| crystal | space group | theory | remark | result |
|---|---|---|---|---|
| TiOs2Pb | Fm-3m, no. 225 | r2SCAN | - | ρ 16.24 g/cm³; average distance from each atom to its closest neighbor 2.763 Å; cell length a 6.382 Å; mean distance between the lead site and the 8 closest atoms 2.763 Å |
| Pt3Ni2Cu | P4/mmm, no. 123 | PBEsol | - | ρ 16.33 g/cm³; average distance from each atom to its closest neighbor 2.603 Å; cell length a 2.698 Å; lattice parameter c 10.70 Å; mean distance between the copper site and the 12 closest atoms 2.660 Å |
| LiAuAs2 | C2/m | r2SCAN | - | ρ 6.911 g/cm³; average distance from each atom to its closest neighbor 2.527 Å; unit-cell parameter b 3.554 Å; lattice parameter c 5.538 Å; angle β between the conventional lattice vectors a and c 112.0 degrees; mean distance between the arsenic site and the 6 closest atoms 2.623 Å |
| Au2ZnSiTe4 | I-42m, no. 121 | r2SCAN | - | ρ 7.045 g/cm³; average distance from each atom to its closest neighbor 2.622 Å; cell length a 6.131 Å; lattice parameter c 12.51 Å; mean distance between the gold site and the 4 closest atoms 2.714 Å |
| TaNbCuNi | P4mm | r2SCAN | - | ρ 11.22 g/cm³; average distance from each atom to its closest neighbor 2.597 Å; cell length a 3.152 Å; lattice parameter c 5.901 Å; mean distance between the copper site and the 9 closest atoms 2.612 Å |
| Ca2Au2Ag2Si3Ge | C2, no. 5 | r2SCAN | - | ρ 7.314 g/cm³; average distance from each atom to its closest neighbor 2.595 Å; cell length a 6.069 Å; unit-cell parameter b 10.40 Å; lattice parameter c 6.089 Å; angle β between the conventional lattice vectors a and c 90.18 degrees |
| ordered CdS0.5Te0.5 | R3m, no. 160 | r2SCAN | - | ρ 5.306 g/cm³; average distance from each atom to its closest neighbor 2.621 Å; cell length a 4.391 Å; lattice parameter c 21.61 Å; mean distance between the cadmium site and the 4 closest atoms 2.699 Å |
| Ta2CrMn2V | C2/m | r2SCAN | doubtful | ρ 11.38 g/cm³; average distance from each atom to its closest neighbor 2.573 Å; cell length a 8.423 Å; unit-cell parameter b 5.001 Å; lattice parameter c 4.845 Å; angle β between the conventional lattice vectors a and c 124.8 degrees |
| V3Zn | P4/mmm | r2SCAN | - | ρ 6.769 g/cm³; average distance from each atom to its closest neighbor 2.567 Å; cell length a 3.042 Å; lattice parameter c 5.786 Å; mean distance between the zinc site and the 14 closest atoms 2.794 Å |
| Na2SnGeBr6 | R3, no. 146 | PBEsol | - | ρ 3.879 g/cm³; average distance from each atom to its closest neighbor 2.822 Å; cell length a 7.357 Å; lattice parameter c 19.64 Å; mean distance between the sodium site and the 6 closest atoms 2.977 Å |
| AgMgVSO3 | P1, no. 1 | PBEsol | - | ρ 3.693 g/cm³; average distance from each atom to its closest neighbor 1.901 Å; cell length a 5.193 Å; unit-cell parameter b 5.336 Å; mean distance between the magnesium site and the 3 closest atoms 1.959 Å |
| TiZr2Si2 | P4/mbm | r2SCAN | - | ρ 5.380 g/cm³; average distance from each atom to its closest neighbor 2.598 Å; cell length a 6.866 Å; lattice parameter c 3.752 Å; mean distance between the zirconium site and the 6 closest atoms 2.770 Å |
| Cu2ZnI4 | P-42m, no. 111 | HSE06 | - | ρ 5.161 g/cm³; average distance from each atom to its closest neighbor 2.645 Å; cell length a 6.138 Å; lattice parameter c 5.979 Å; mean distance between the iodine site and the 3 closest atoms 2.645 Å |
| ScTiAu2 | Pmma, no. 51 | PBEsol | - | ρ 11.45 g/cm³; average distance from each atom to its closest neighbor 2.791 Å; cell length a 6.774 Å; unit-cell parameter b 3.115 Å; lattice parameter c 6.694 Å; mean distance between the gold site and the 12 closest atoms 2.926 Å |
| CdMoN2 | P63mc, no. 186 | PBEsol | - | ρ 8.361 g/cm³; average distance from each atom to its closest neighbor 2.093 Å; cell length a 2.944 Å; lattice parameter c 12.51 Å; mean distance between the cadmium site and the 4 closest atoms 2.338 Å |
| ordered LaGe0.5Si0.5 | Amm2, no. 38 | r2SCAN | - | ρ 5.929 g/cm³; average distance from each atom to its closest neighbor 2.889 Å; cell length a 4.056 Å; unit-cell parameter b 4.622 Å; lattice parameter c 11.31 Å; mean distance between the germanium site and the 2 closest atoms 2.611 Å |
| PtSeO4 | I-4 | r2SCAN | doubtful: two programs disagree under PBEsol | ρ 6.930 g/cm³; average distance from each atom to its closest neighbor 1.740 Å; mean distance between the selenium site and the 4 closest atoms 1.685 Å |
| Rb3TeO3F3 | R3 | r2SCAN | - | ρ 4.262 g/cm³; average distance from each atom to its closest neighbor 2.197 Å; cell length a 6.509 Å; mean first-shell distance ⟨R⟩ for the Rb site 3.066 Å |
| AlCoCuNi | Pmmm, no. 47 | PBEsol | - | ρ 7.773 g/cm³; average distance from each atom to its closest neighbor 2.448 Å; cell length a 3.149 Å; unit-cell parameter b 3.748 Å; lattice parameter c 3.768 Å; mean distance between the copper site and the 12 closest atoms 2.520 Å |
| La2Au | R-3m, no. 166 | r2SCAN | - | ρ 7.949 g/cm³; average distance from each atom to its closest neighbor 3.083 Å; cell length a 4.841 Å; lattice parameter c 14.66 Å; mean distance between the gold site and the 6 closest atoms 3.083 Å |
| Be2Ge2P3Bi | C2, no. 5 | HSE06 | - | ρ 4.940 g/cm³; average distance from each atom to its closest neighbor 2.252 Å; cell length a 12.04 Å; unit-cell parameter b 5.378 Å; lattice parameter c 5.397 Å; angle β between the conventional lattice vectors a and c 116.5 degrees |
| YInGa2N4 | P3m1, no. 156 | r2SCAN | - | ρ 5.888 g/cm³; average distance from each atom to its closest neighbor 2.032 Å; cell length a 3.419 Å; lattice parameter c 11.12 Å; mean distance between the yttrium site and the 4 closest atoms 2.201 Å |
| Na3AgAu2C6 | C2/m | r2SCAN | - | ρ 4.906 g/cm³; average distance from each atom to its closest neighbor 1.792 Å; cell length a 11.73 Å; unit-cell parameter b 5.261 Å; lattice parameter c 7.424 Å; angle β between the conventional lattice vectors a and c 108.2 degrees |
| CaRu2BGe2 | P4/mmm, no. 123 | PBEsol | - | ρ 7.091 g/cm³; average distance from each atom to its closest neighbor 2.312 Å; cell length a 4.128 Å; lattice parameter c 5.475 Å; mean distance between the calcium site and the 2 closest atoms 2.737 Å |